According to B2GP-PLYP-D3(BJ)//ωB97X-D3(BJ), the gas-phase dissociative electron attachment e⁻ + RuCpMe → RuMe + Cp⁻ (remark: not checked against measurements) has a thermochemical threshold energy at 0 K of 2.34 eV.
At the RPBE level, a 5-atom Pd cluster on Cu(100) (unreacted with the surface) (remark: the same calculation in r2SCAN+rVV10 missed its lab check; a larger cell may hold a lower, longer shape; rests on an intact structure that is metastable against reacting with the surface) shows an energy of the heaped or upright form less the flat-lying form of 0.66 eV.
At the r2SCAN level, P bound to the Al vacancy in Al3Sc [Pm-3m] (P next to 4 Sc and 8 Al, including the vacancy's formation, P taken from PH3 with release of H2, removed Al referred to the pure element) (remark: not checked against measurements) shows a solution energy (without zero-point energy) of 0.40 eV and a solution energy (with zero-point energy) of 0.19 eV.
According to DD-RSH-CAM, a strontium-for-indium substitution (SrIn) in zinc-blende InP (remark: a charge may not be stable; this method missed its lab check on levels) has a zero phonon line (electron capture at charge 0) of 1.09 eV, a relaxation energy (electron capture at charge 0) of 0.34 eV, a mean phonon energy (electron capture at charge 0) of 19 meV, a lower bound on the Huang Rhys factor (electron capture at charge 0) of 18.4, a classical barrier to nonradiative capture (electron capture at charge 0) of 0.41 eV and an emission peak if radiative (electron capture at charge 0) of 0.75 eV.
According to LAK on r2SCAN geometries, a Ga atom (bonded to 4 O; 2.95 Å from the defect) at interstitial H (charge -1; as a hydroxyl; nearest metals Zn at 2.5 Å, Ga at 2.5 Å, In at 2.8 Å, Zn at 2.8 Å and In at 3.0 Å) in amorphous indium gallium zinc oxide with an atomic ratio of In:Ga:Zn = 2:2:1 (remark: such values missed their lab check; a learned potential made the glass; metals trap two of the electrons, and in HSE06 such forms are almost never as stable as charge +1) has a quadrupole coupling C_Q of ⁷¹Ga of -10.5 MHz.
According to transition-state theory on r2SCAN+rVV10, the reaction O-H* + MoO2Cl2 → O-MoO2Cl* + HCl at a full inhibitor layer of CF3COOH (bound by CF3COOH + OH* → C2O2F3* + H2O; 3.4 per nm²) on amorphous SiO2 with 4.1 OH/nm² (1.45 nm² cell, gas at 10 Pa) (remark: not checked against measurements; one patch of a glass that a learned potential made; the slab has a lower form; with estimated vibrations) has a Arrhenius activation energy of the reaction from the adsorbed state (400 °C) of 1.26 eV, a log10 of the prefactor of the reaction from the adsorbed state in s⁻¹ (400 °C) of 11.6, a log10 of the rate constant of the reaction from the adsorbed state in s⁻¹ (400 °C) of 2.1, a log10 of the reverse rate constant in s⁻¹ (400 °C) of 9.0 and a log10 of the reaction probability per collision (400 °C) of -11.4.
According to HSE06, rock-salt ZrC (r2SCAN structure) has a ballistic conductance per area (across the (001) plane) of 0.217 ×10¹⁵ S/m², a ballistic conductance per area (across the (110) plane) of 0.229 ×10¹⁵ S/m² and a ballistic conductance per area (across the (111) plane) of 0.240 ×10¹⁵ S/m².
According to rev-vdW-DF2, a bilayer of α-In2Se3 (fourfold side down) on α-In2Se3 (fourfold side up) in AcBbA AbBcA stacking (at -2% biaxial strain, sites lettered from the bottom, anions in capitals) (remark: not checked against measurements; a layer's own planes slip at some shifts, so it may keep its form only by symmetry; sensitive to the choice of valence shells) has an energy relative to AcBbA BcCaB stacking of 84.26 meV per unit cell and an interlayer spacing between the facing atomic planes of 3.786 Å.
According to scalar-relativistic r2SCAN, an isolated pair of neutral Hf and Pb atoms (lowest electronic state found, head-on collision, by centre-of-mass energy) (remark: not checked against measurements; lacks spin-orbit coupling, which matters here) has a distance of closest approach (at 1 eV) of 2.125 Å, a distance of closest approach (at 3 eV) of 2.023 Å, a distance of closest approach (at 10 eV) of 1.824 Å, a distance of closest approach (at 30 eV) of 1.580 Å and a distance of closest approach (at 100 eV) of 1.285 Å.
At the ωB97M-V//ωB97X-D3(BJ) level, gaseous CH3CHNHCH(CH3)CH2CH3 (remark: not checked against measurements) shows an adiabatic ionization energy of 5.05 eV.
At the BEEF-vdW on rescaled rev-vdW-DF2 geometries level, subsurface S interstitial at the Si-terminated C54 TiSi2(111) surface (axes a < b < c, 1.5 S atoms/nm², most stable site 2.15 to 4.3 Å deep) (remark: the same calculation in rev-vdW-DF2 missed its lab check on pure metals; the clean surface is partly reconstructed; metastable, as a structure with a displaced host atom lies over 1 eV lower) shows an absorption energy (S taken from gaseous H2S minus H2, negative if exothermic) of 4.24 eV and an energy relative to S on the surface of 5.47 eV.
At the rev-vdW-DF2//r2SCAN+rVV10 level, the reaction O-SiMe3* + AlMe3 → O-AlMe2* + SiMe4 (inhibitor's displacement; following O-H* + SiMe3(NMe2) → O-SiMe3* + HNMe2; the grafted Si is bonded to one O of the surface) on hydroxylated alpha-Al2O3 (0001) surface with 15.3 bridging OH groups per square nanometre (1.37 nm² cell) (remark: not checked against measurements) shows an adsorption energy before reaction (negative if bound) of -0.47 eV and a reaction energy (from the separated reactants to the separated products, at the best site found) of -1.34 eV.
At the rev-vdW-DF2//r2SCAN+rVV10 level, MoCl5 adsorbed on Ir(111) (clean surface) (1.02 nm² cell) (remark: this method missed its lab check on desorption) shows a molecular adsorption energy (negative if bound) of -3.47 eV.
At the harmonic transition-state theory on optB88-vdW//rev-vdW-DF2 level, CNH* → NH* + C* on Si-terminated tetragonal MoSi2(112) (remark: the same calculation in rev-vdW-DF2 missed its lab check on barriers; the surface itself rearranges; the barrier may be too low, as DFT didn't follow the whole path) shows a log10 of the backward rate constant in s⁻¹ (300 °C, per site at unit coverages) of 2.1.
According to r2SCAN, the hydrogen–boron complex (H_i–B_Be) in wurtzite BeO [P63mc] (charge -2, C1 symmetry, local vibrational mode: the highest of 3, mainly a stretch of B-H) has an isotope shift of the harmonic wavenumber (D in place of the defect's H) of -800.1 cm-1, a harmonic H/D wavenumber ratio (D in place of the defect's H) of 1.361 and an isotope shift of the harmonic wavenumber (¹⁰B in place of ¹¹B at the defect's B) of 11.2 cm-1.
According to DD-PBE0 on HSE06 geometries, Cu on Si's site in Si2N2O [Cmc21] (charge -1, spin 1, about C1 symmetry) has a net spin on all the Cu atoms of 1.03 electrons, a net spin on all the N atoms of 0.79 electrons, a net spin on all the O atoms of 0.13 electrons and a net spin on all the Si atoms of 0.05 electrons.